First-principles data

Co3PdNi (No. 160), (11-20)-oriented surface, thickness t = 6.4 Å
functional: EAM (force field)
surface energy σ: 1.99 J/m^2

PdNiIn3 (P-3m1)
functional: PBEsol
remark: without LO-TO splitting
top zone-centre optical mode: 214 cm^-1

Ti2TaMoCo8 (No. 25), Hf incorporated on the Ti sublattice (next to 12 Co, 2 Ta and 2 Ti), sublattice concentration 1/4
functional: r2SCAN
remark: doubtful
substitution energy: -0.14 eV

HfAuAl (No. 194), neutral Hf vacancy, relative to the pure elements, supercell of 36 atoms
functional: PET-OMat-S (machine-learned potential)
remark: doubtful: the cell's symmetry or starting geometry may have kept it from a lower structure
E_form: 1.16 eV

MoCoSi (F-43m), Pt substituting for Co, 1 in 8
functional: PBEsol
M_tot per cell: 0.004 Bohr magnetons
maximum local spin moment: 0.001 Bohr magnetons

MgC2 (P42/mnm), Au substituting for Mg, 1 in 16
functional: LDA
calculated energy gap between occupied and unoccupied states: 0.120 eV

ScInN2 (No. 15), C incorporated on the N sublattice (next to 3 In and 3 Sc), sublattice concentration 1/16
functional: r2SCAN
remark: doubtful: the moment doesn't fit the electron count, so bands are partly filled on this k-mesh
M_tot per cell: 0.781 Bohr magnetons
maximum local spin moment: 0.325 Bohr magnetons

LaIr2Al3 (Cmcm), neutral Al interstitial, 24-atom cell, from the pure elements
functional: r2SCAN+SOC
remark: doubtful: it includes the strain energy of another functional's geometry
E_form: 2.08 eV

RhPt3 (No. 221)
functional: PBEsol
formation energy per atom: -0.01 eV/atom

Ni5Hg (No. 65)
functional: HSE06
remark: doubtful: the cell isn't fully relaxed
calculated band-gap energy: 0.00 eV

A15 Mo3Si (Pm-3n), W substituting for Mo, 1 in 24
functional: r2SCAN
substitution energy: 0.36 eV

Mg3Sc3Pd2Au (P-62m), (10-10) surface, 6.2 Å film
functional: r2SCAN
work function φ: 3.41 eV

LiAgUF8 (No. 119)
functional: HSE06
calculated band-gap energy: 2.60 eV

Sc3Pt2In (No. 123)
functional: PET-OMat-S (machine-learned potential)
remark: without LO-TO splitting
top zone-centre optical mode: 260 cm^-1

CrMoPt2Ni12 (No. 65)
functional: r2SCAN
cell volume per atom: 11.6 Å³/atom

MgYRh4Sb2 (R-3m), (11-20) surface, 11.1 Å film
functional: MACE-MPA-0 (machine-learned potential)
surface energy σ: 1.06 J/m^2